* Ni2PtSi4 in R-3m: r²SCAN+rVV10 ΔH_f -0.49 eV atom⁻¹
* F2Pb in P4_2/mnm: r2SCAN meta-GGA ΔH_f -2.49 eV atom⁻¹ [observed: F2Pb (phase not stated): formation enthalpy -663 kJ/mol, or -2.29 eV/atom (298 K)]
* Ag3Au2Sn in C2: MACE-MPA-0 (machine-learned potential) ΔH_f -0.05 eV atom⁻¹
* CGaTi6 in R-3: rev-vdW-DF2 (remark: doubtful: it includes the strain energy of another functional's geometry) ΔH_f -0.35 eV atom⁻¹
* Zr3Hf3Ge2Si in P-62m: DFT (PBEsol) ΔH_f -0.79 eV atom⁻¹
* ordered K0.5Na0.5AuSe in Amm2: r²SCAN+D3(BJ) ΔH_f -0.74 eV atom⁻¹
* ordered ZrPtGa0.5Al0.5 in P-6m2: HSE06 hybrid DFT (remark: doubtful: it includes the strain energy of another functional's geometry) ΔH_f -1.07 eV atom⁻¹
* BeZn4Se3Te2 in Imm2: DFT (PBEsol) ΔH_f -0.54 eV atom⁻¹